Calculated properties

| formula | symmetry | case | functional | remark | ionization potential (IP) [eV] |
|---|---|---|---|---|---|
| PbO | Pnma | sheet, 4 layers | r2SCAN+rVV10 | - | 4.8 |
| YZnPS | - | As at the S position in a sheet, 1 in 8 | r2SCAN+D3(BJ)-ATM | doubtful | 6.2 |
| monoclinic MgCdSeTe | No. 9 | (010) facet, 8.8 Å film | DFT-r2SCAN | - | 6.1 |
| MgTiN2 | R-3m | (11-20) surface, 10.5 Å film | DFT (LDA) | - | 4.4 |
| orthorhombic AgTlS | No. 62 | (010) facet, 4.3 Å film | DFT-HSE06 | - | 4.7 |
| rhombohedral HgBiAs | No. 160 | (11-20) facet, 10.0 Å film | DFT-PBEsol | - | 4.2 |
| monoclinic CsRbSb2S4 | No. 5 | (100) facet, 7.9 Å film | DFT-PBEsol | - | 4.1 |
| MgZrN2 | - | thin (001)-oriented layer, about 11 Å thick ({11-20} on the underlying hexagonal axes), with Ca for the outermost Mg | DFT-HSE06 | - | 3.5 |
| cubic double perovskite Ba2YNbO6 | - | (110) facet, 8.9 Å film | DFT-PBEsol | - | 5.4 |
| Sr2PtNiO6 | R-3 | (11-20) surface, 11.1 Å film | DFT-r2SCAN | - | 5.6 |
| Hf4S7Se | - | 2D sheet | DFT-r2SCAN | - | 6.4 |
| orthorhombic Ag2CdSiS2Se2 | No. 42 | (110) facet, 14.1 Å film | DFT-r2SCAN | - | 6.1 |
| MgS2 | R-3m | (11-20) surface, 7.9 Å film | DFT (LDA) | - | 5.3 |
| orthorhombic RbKAu2 | No. 38 | (110) facet, 10.0 Å film | DFT-r2SCAN | - | 3.2 |
| H3OBr | - | neutral H vacancy in a sheet, 35-atom cell | DFT-PBEsol | doubtful | 7.4 |
| rhombohedral AlBiS2 | No. 166 | (11-20) facet, 5.2 Å film | r2SCAN+SOC | - | 5.1 |